Simulation summary

A Zn atom (bonded to 4 O; 3.39 Å from the defect) at interstitial H (charge -1; as H on metal; nearest metals Zn at 1.6 Å, In at 1.8 Å, In at 3.4 Å, In at 3.4 Å and Zn at 3.4 Å) in a-InGaZnO4 obtained at a quenching rate of 3 K ps⁻¹ was studied in r2SCAN (remark: such values missed their lab check; a learned potential made the glass; usually not the lowest form at this charge; includes a lasting rearrangement of the glass; the sign means little, as η is near 1), where its ⁶⁷Zn NMR quadrupolar coupling parameter C_Q equals 18.9 MHz and its asymmetry parameter η of the electric field gradient tensor equals 0.94.
A nickel substitutional on cobalt in B20 CoSi (P2_13) was studied in PBEsol (remark: not checked against measurements), where its lowest principal elastic dipole moment (positive sign: defect expands the lattice) equals 0.6 eV, its P2, elastic dipole tensor eigenvalue with P1 ≤ P2 ≤ P3 (positive for expansion) equals 0.6 eV and its P1 (elastic dipole principal values ordered P1 ≥ P2 ≥ P3, positive for dilatation of the crystal) equals 1.5 eV.
The 14 Zn atoms in amorphous In-Ga-Zn oxide (In:Ga:Zn = 2:2:1) (defect-free, quenched sample 1) was studied in HSE06 on r2SCAN geometries (remark: such values missed their lab check; a learned potential made the glass), where its mean absolute ⁶⁷Zn NQCC (C_Q) over all Zn nuclei equals 21.4 MHz, its site-averaged magnitude of the ⁶⁷Zn NMR quadrupolar coupling C_Q (11 sites with 4 O in the first coordination shell) equals 23.7 MHz and its site-averaged magnitude of the ⁶⁷Zn NMR quadrupolar coupling C_Q (3 sites with 5 O in the first coordination shell) equals 12.7 MHz.
Within harmonic transition-state theory on RPBE//rev-vdW-DF2, the reaction Al(N(CH3)2)* → Al* + N(CH3)2* on Al/Rh-terminated RhAl(110) is found to have a 200 °C forward rate constant, log10(k/s⁻¹) of -6.8, a 300 °C forward rate constant, log10(k/s⁻¹) of -3.7, a 400 °C forward rate constant, log10(k/s⁻¹) of -1.4 and a base-10 logarithm of the per-site reverse rate constant in s⁻¹ at 300 °C and unit coverages of 10.3.
the reaction Rh(EtCp)(CO)2* + O* → Rh(CO)2* + cyclo[C(CH2CH3)(O)CHCHCHCH]* on Rh(111) was studied in r2SCAN+rVV10//rev-vdW-DF2 (remark: the same calculation in rev-vdW-DF2 missed its lab check; the saddle is only one stage's, and another may be higher; DFT didn't follow the whole path; the slab's lower magnetic state isn't used), where its ETS − EIS, with the reactants adsorbed separately as the initial state equals 1.66 eV.
A free-standing 0.48 nm diameter [100] nanowire of IrAl (Pm-3m) (4 atoms per repeat, as Al2Ir2, 300 K, current along the wire) was studied in r2SCAN (remark: not checked against measurements; magnetic here, unlike the bulk, perhaps spuriously), where its Sharvin conductance at a Fermi-level offset of -0.2 eV equals 2.00 G₀, its Sharvin conductance at a Fermi-level offset of -0.1 eV equals 2.00 G₀, its Sharvin conductance at a Fermi-level offset of +0.1 eV equals 2.00 G₀ and its Sharvin conductance at a Fermi-level offset of +0.2 eV equals 1.98 G₀.
Within LAK on r2SCAN geometries, As-substituted Si3Ge (P-4m2, 3.12% of Ge atoms replaced, dopant density 3.8×10²⁰ cm⁻³) (neutral dopants arranged periodically in an ordered alloy, fixed undoped r2SCAN cell, without spin-orbit interaction) (remark: the same calculation in HSE06 missed its lab check) is found to have a theoretical shift in band-gap energy when the undoped host is given as many electrons, balanced by a uniform positive background charge of 0.003 eV.
CH3O adlayer on the Al-terminated θ-CuAl2(001) surface (A = 1.46 nm²) was studied in RPBE//rev-vdW-DF2 (remark: not checked against measurements; lies above a mixture of thinner and denser layers in rev-vdW-DF2), where its integral formation energy per adsorbate at 4.1 nm⁻² coverage, vs. CH4(g), H2O(g) and H2(g) equals 0.35 eV and its integral formation energy per adsorbate at 6.8 nm⁻² coverage, vs. CH4(g), H2O(g) and H2(g) equals 0.41 eV.